Within rMGGAC, yttrium fluoroselenide (YSeF) in P63mc is found to have an electron band mass of 1.20 m_e.
Mg2SrBaSeS3 in Pmm2 was studied in optB88-vdW, where its electron band mass equals 0.47 m_e.
Within PBEsol, In2BeSiN4 in I-42m is found to have an electron band mass of 0.19 m_e.
ZnCN2 in R-3m was studied in LDA, where its electron band mass equals 0.67 m_e.
MgCd2S2Te in P3m1 was studied in r2SCAN, where its electron band mass equals 0.17 m_e.
AuBa4LiC2O10 in I-42m was studied in r²SCAN+D3(BJ), where its electron band mass equals 1.87 m_e.
rubidium aluminate (RbAlO2) in I-42d was studied in MS1, where its electron band mass equals 0.39 m_e.
SbGaO3 in Pcca was studied in PBEsol, where its electron band mass equals 0.35 m_e.
ZnCdMg2Te4 in P-4m2 was studied in r2SCAN, where its electron band mass equals 0.16 m_e.
Sc2Sr2O5 in P4/mmm was studied in BLYP, where its electron band mass equals 0.79 m_e.
Within rSCAN, ZnMg3S2Te2 in Pmm2 is found to have an electron band mass of 0.22 m_e.
Pb3MgSnS5 in R3m was studied in SCAN, where its electron band mass equals 0.28 m_e.
half-Heusler SnIrTa was studied in r2SCAN, where its electron band mass equals 0.29 m_e.
Within LDA, W2BaS6 in C2/m is found to have an electron band mass of 0.57 m_e.
Within r2SCAN, SrCl4 in P-1 (remark: doubtful) is found to have an electron band mass of 1.97 m_e.
Within SCAN+rVV10, TiHfS4 in Pmn21 is found to have an electron band mass of 0.86 m_e.